{"compound": "clean Si0.5Ge0.5(001) with the 2×1 reconstruction", "system": "band of the bend of SiH bonded to two Ge and Si (the lower in wavenumber of 2 such; one mode per cell) at the reacting site after the step BH3(g) → BH2* + H* (at the two atoms of one dimer (bare Si and bare Si)), 2.5 nm² cell", "method": "r2SCAN+rVV10", "remark": "the product may have lower forms", "harmonic vibrational frequency [1/cm]": 567, "ω_harm (D in place of H) [1/cm]": 436}
{"compound": "C on O's site with added H near the interface of amorphous SiO2 on β-Ga2O3(-201)", "system": "3.2 Å into the β-Ga2O3 from interface 1", "method": "hybrid DFT (HSE06)", "remark": "one site in one model; includes a wider rearrangement of the stack; not checked against measurements", "energy required to remove the H atom to a free neutral atom at fixed defect charge +3 [eV]": 4.00, "energy required to remove the H atom to a free neutral atom at fixed defect charge +2 [eV]": 2.21}
{"compound": "SiH3Cl* → SiH3* + Cl* on the Ni-terminated (100) surface of δ-Ni2Si (b < a < c setting) with 2.9 PF3/nm² preadsorbed", "system": "1.05 nm² cell", "method": "harmonic transition-state theory on optB88-vdW//rev-vdW-DF2", "remark": "the same calculation in rev-vdW-DF2 missed its lab check on clean surfaces' barriers; an adsorbed state may be short-lived; it may split as it lands; the barrier may be too high, as the path starts above the reactants' lowest state; the layer rearranges into a higher form than its reference, and a lower one may exist", "log₁₀ of the forward rate constant k_f (s⁻¹) at 200 °C": 5.6, "log₁₀ of the forward rate constant k_f (s⁻¹) at 300 °C": 6.9, "log₁₀ of the forward rate constant k_f (s⁻¹) at 400 °C": 7.7}
{"compound": "fully strained Al0.25Ga0.75N on (0001) GaN", "system": "N atom (bonded to 1 Al at 1.89 Å and 3 Ga at 1.95 to 1.96 Å; 3.2 Å from the defect's centre; 1.0 Å into the Al0.25Ga0.75N from the interface at the Ga face (0001) of GaN) at an N vacancy (charge 0; spin moment 1 μB; 1.6 Å into the GaN from the interface at the Ga face (0001) of GaN) in a stack", "method": "HSE06 ΔSCF", "remark": "atoms' shifts narrowly missed their lab check; one small model of the interface; the alloy is an ordered stand-in; the mean of any spin-split line", "E_B(N 1s, with defect) − E_B(N 1s, same atom without defect) [eV]": -0.21}
{"compound": "hydroxyl-terminated wurtzite ZnO(0001) with bridging OH at a surface density of 5.6 nm⁻²", "system": "Hf atom (bonded to 4 N, and to 2 O of the surface) of intact adsorbed Hf(NMe2)4, coverage 0.92 per nm²", "method": "r2SCAN on r2SCAN+rVV10 geometries", "remark": "the slab has an unscreened polarization field; a bond of the surface opens", "ground-state partial charge on Hf from Bader analysis [e]": 2.48, "Bader charge on core-ionised Hf, counting the hole's positive charge [e]": 2.50, "Bader electron gain ΔN of the adsorbate in response to core ionization (overestimates the transferred charge)": 0.29}
{"compound": "zinc blende gallium phosphide", "system": "O_P–Si_Ga center, charge +1, spin 1/2, about Cs symmetry, nucleus: P with 4 Ga at 2.33 to 2.37 Å, 2.33 Å from the atom with the most spin, mean of 2 alike", "method": "PBEsol on HSE06 geometries", "remark": "this charge is never the stable one; the isotropic part lacks core polarization; in a test radical the isotropic part was over 25% off the all-electron value", "isotropic component of the phosphorus-31 hyperfine tensor [MHz]": 36.7, "dipolar ³¹P hyperfine coupling T (A∥ = A_iso + 2T) [MHz]": 9.87}
{"compound": "amorphous In-Ga-Zn oxide (In:Ga:Zn = 4:1:1)", "system": "In atom (bonded to 6 O; 3.28 Å from the defect) at an O vacancy with one H 3.5 Å away (charge -1; as H on metal; the missing O was bonded to 2 In and 1 Ga; the metals nearest to the vacant site are In at 1.7 Å, In at 1.8 Å, In at 2.1 Å, In at 3.0 Å and In at 3.6 Å)", "method": "DFT (r2SCAN)", "remark": "not checked against measurements; a learned potential made the glass; it may ionize in a larger cell; metals trap two of the electrons, and in HSE06 such forms are almost never as stable as charge +1; without the cell's charged background, about 0.2 eV higher per unit of positive charge; with the core hole its sign may differ", "initial-state ΔBE(In 1s) vs. the In mean in the defect-free film [eV]": -0.28, "initial-state In 1s core-level binding energy shift relative to the same atom in the defect-free structure [eV]": 0.09}
{"compound": "amorphous In-Ga-Zn-O (In:Ga:Zn = 3:1:1)", "system": "O atom (bonded to 3 In; 3.59 Å from the defect) at an O vacancy holding one H (charge +1; as H on metal; the missing O was bonded to 2 In, 1 Ga and 1 Zn; nearest metals Ga at 1.8 Å, Zn at 2.3 Å, In at 2.6 Å, In at 2.9 Å and In at 3.1 Å)", "method": "DFT (r2SCAN)", "remark": "such values missed their lab check; a learned potential made the glass", "¹⁷O NMR quadrupolar coupling parameter C_Q [MHz]": 4.23, "quadrupolar asymmetry parameter η_Q": 0.77}
{"compound": "SiH3Cl* → SiH3* + Cl* reaction on CO-precovered (6.2 CO/nm²) RuSi(110) of CsCl type with Ru/Si termination", "system": "0.97 nm² cell", "method": "harmonic transition-state theory on RPBE//rev-vdW-DF2", "log10 of the reactive sticking coefficient at 300 °C, neglecting site blocking by the layer": -13.7}
{"compound": "MeCp–SiH3 bond breaking, cyclo[C(CH3)(SiH3)CHCHCHCH]* → (MeCp)* + SiH3*, on Si-terminated ZrSi2 (021) (lattice parameters c < a < b)", "method": "RPBE//rev-vdW-DF2", "remark": "not checked against measurements", "reaction energy at infinite separation of the adsorbed species [eV]": -1.26}
{"compound": "amorphous InGaZnO4 with a surface OH density of 6.9 nm⁻²", "system": "band of the antisymmetric Si-C stretch of CH3 bonded to Si (mixed with the rock of CH3 bonded to Si; skeletal bend at Si bonded to two C, N and O; one mode per cell) at the reacting site before the step O-H* + O-SiMe2(NMe2)* → (O)2SiMe2* + HNMe2 (earlier: SiMe2(NMe2)2 binds at O-H and loses NMe2 as HNMe2), 1.2 nm² cell", "method": "rev-vdW-DF2", "remark": "not checked against measurements; one small patch, and a learned potential made the glass", "IR band intensity per simulation cell (electric field along the surface normal) [km/mol]": 45}
{"compound": "reaction AlH(CH3)2* → Al(CH3)2* + H* on Al-terminated γ-TiAl(110) precovered with 10.2 CH3 per nm²", "system": "1.37 nm² cell", "method": "rev-vdW-DF2", "remark": "this method puts whole depositions too far uphill; the surface itself rearranges; an adsorbed state may be short-lived; it may split as it lands; a bond is so stretched that an adsorbate may be little more than its pieces; the layer rearranges into a higher form than its reference, and a lower one may exist; the layer rearranges into a lower form than its reference; the layer has a lower arrangement that the search missed; may include a further rebuilding of the surface", "reaction energy at infinite separation of the adsorbed species [eV]": -0.13}
{"compound": "gaseous SeBr", "system": "name: selenium monobromide", "method": "G0W0@ωB97X-D3(BJ)//ωB97X-D3(BJ)", "remark": "not checked against measurements", "negative of the energy of occupied level 7 relative to vacuum, counted from the highest, degenerate levels grouped [eV]": 13.2, "negative of the energy of occupied level 8 relative to vacuum, counted from the highest, degenerate levels grouped [eV]": 13.5, "negative of the energy of occupied level 9 relative to vacuum, counted from the highest, degenerate levels grouped [eV]": 20.6, "negative of the energy of occupied level 10 relative to vacuum, counted from the highest, degenerate levels grouped [eV]": 21.6, "negative of the energy of occupied level 11 relative to vacuum, counted from the highest, degenerate levels grouped [eV]": 25.6}
{"compound": "non-crystalline In-Ga oxide of metal composition In:Ga = 2:1", "system": "O atom (neighbours Ga at 1.84 Å (which has 4 O), In at 2.12 Å (6 O), In at 2.15 Å (5 O); 3.04 Å from the defect) at interstitial H (charge -1; as H on metal; nearest metals In at 1.7 Å, In at 2.7 Å, In at 2.9 Å, In at 3.3 Å and In at 3.4 Å)", "method": "LAK ΔSCF on r2SCAN geometries", "remark": "not checked against measurements; a learned potential made the glass; usually not the lowest form at this charge; includes a lasting rearrangement of the glass; without the cell's charged background, about 0.2 eV higher per unit of positive charge", "O 1s core-level shift (CLS) from the mean O binding energy in the pristine film [eV]": 0.00}
{"compound": "reaction Ir(CH2CHCHCH2)(Cp)* → Ir(CH2CHCHCH)(Cp)* + H* on Ir(100)", "method": "harmonic transition-state theory on rev-vdW-DF2", "remark": "this method missed its lab check on barriers", "log₁₀ of the forward rate constant k_f (s⁻¹) at 200 °C": -0.8, "log₁₀ of the forward rate constant k_f (s⁻¹) at 300 °C": 1.7, "log₁₀ of the forward rate constant k_f (s⁻¹) at 400 °C": 3.4, "log10 of the reverse rate coefficient in s⁻¹ per surface site at 300 °C, for unit coverages of the reacting species": -31.3, "log10 γ at 300 °C, γ = reaction probability per gas-surface collision": -2.5}
{"compound": "Al7BN8", "space_group": "Cm", "system": "Si on N's site, an ordered alloy, on the 2a site with 1 B + 3 Al neighbours at a mean 1.83 Å, in the growth that favours it most, with chemical potentials relative to the elements of 0 eV for Si and -2.69 eV for N", "method": "r2SCAN with HSE06 band edges", "remark": "an unsure finite-size correction; the host itself is unstable; the chemical potentials are unsure; not checked against measurements", "charge-state +5 formation energy (E_F at the VB maximum) [eV]": -6.21}
{"compound": "beta-gallium oxide", "system": "N_O–Zn_Ga center, charge 0, on the O site with 3 Ga at 1.84 to 1.94 Å and the Ga site with 4 O at 1.84 to 1.87 Å, atom: N with 1 O at 1.57 Å, 2 Ga at 1.93 to 2.00 Å and 1 Zn at 2.00 Å, part of the defect", "method": "HSE06 ΔSCF on r2SCAN geometries", "remark": "such values missed their lab check", "N 1s core-level binding energy shift relative to substitutional N on the O site in charge state -1 [eV]": 3.38}
{"compound": "Si2Cl6(ads) → SiCl2SiCl3(ads) + Cl(ads) on C54-TiSi2(131) (Si/Ti termination, a < b < c)", "method": "r2SCAN+rVV10//rev-vdW-DF2", "remark": "not checked against measurements", "reaction energy at infinite separation of the adsorbed species [eV]": -2.55}
{"compound": "bixbyite indium oxide", "system": "Mo_In–Si_In center, charge +2, C1 symmetry, local vibrational mode: the 4th highest of 4 found about its light atoms", "method": "DFT (r2SCAN)", "remark": "its lab check passed, but had no case like this", "²⁸Si→³⁰Si isotope shift of the harmonic frequency for the defect's Si atom [1/cm]": -4.9}
{"compound": "rutile GeO2", "space_group": "P42/mnm", "system": "Sc on Ge's site, charge 0, spin 1/2, about Cs symmetry, nucleus: Sc with 6 O at 1.96 to 2.16 Å, part of the defect, 2.16 Å from the atom with the most spin", "method": "hybrid DFT (HSE06)", "remark": "transition-metal guests' couplings missed their lab check", "⁴⁵Sc principal hyperfine coupling constant (smallest in magnitude) [MHz]": -10.8, "eigenvalue of the hyperfine matrix A(⁴⁵Sc) with the middle absolute value [MHz]": -11.6, "⁴⁵Sc A-tensor principal component of largest magnitude [MHz]": -11.7, "⁴⁵Sc hyperfine A_iso (core-polarization term) [MHz]": 1.17}
{"compound": "the aqueous oxidation of the Si-Si bond of SiH(SiH3)2-SiH3 (a cluster model of silicon) by HO2⁻", "system": "no further explicit waters, etchant at 1 mol/L, multistep oxidation", "method": "PBE0-D3(BJ)/SMD//B3LYP-D4", "remark": "this method missed its lab check; the change with temperature is unreliable; with so few waters the barrier may be far off", "base-10 logarithm of the per-bond Eyring rate in s⁻¹ at 80 °C and an etchant concentration of 1 mol L⁻¹": 8.0}
{"compound": "dried amorphous SiO2 substrate with exposed, strained silicon sites and 1.4 × 10¹⁴ free OH groups per cm²", "system": "N atom (bonded to 2 C and Ta; one of 3 alike) of intact adsorbed Ta(NMe2)5, coverage 0.69 per nm²", "method": "PBEsol ΔSCF on r2SCAN+rVV10 geometries", "remark": "not checked against measurements; one small patch, and a learned potential made the glass; the surface is metastable, as it has a lower form; at best metastable, as a reacted form is lower", "shift of the N 1s binding energy relative to N bonded to 2 C and Ta in gaseous Ta(NMe2)5, mean over 5 alike atoms [eV]": 1.44}
{"compound": "cubic niobium nitride (NbN)", "space_group": "Fm-3m", "system": "in uniaxial strain normal to (100), lateral lattice held", "method": "DFT (r2SCAN)", "remark": "not checked against measurements; in r2SCAN the structure is unstable, or nearly so, even before it's strained; earlier instabilities weren't tested", "uniaxial-strain ideal strength σ_ideal at the first Cauchy stress maximum [GPa]": 35.2, "critical engineering strain ε_c at peak tensile stress [%]": 15, "ideal strength σ_max normalised to the longitudinal elastic modulus": 0.051}
{"compound": "amorphous In-Zn oxide (In:Zn = 1:3)", "system": "In atom (bonded to 6 O; 3.13 Å from the defect) at an O vacancy holding one H (charge -1; as H on metal; the missing O was bonded to 1 In and 3 Zn; nearest metals In at 1.5 Å, Zn at 1.8 Å, Zn at 1.9 Å, Zn at 2.2 Å and In at 3.3 Å)", "method": "DFT (r2SCAN)", "remark": "not checked against measurements; a learned potential made the glass; it may ionize in a larger cell; metals trap two of the electrons, and in HSE06 such forms are almost never as stable as charge +1; without the cell's charged background, about 0.2 eV higher per unit of positive charge; with the core hole its sign may differ", "initial-state ΔBE(In 1s) vs. the In mean in the defect-free film [eV]": -0.02, "initial-state In 1s core-level binding energy shift relative to the same atom in the defect-free structure [eV]": 0.01}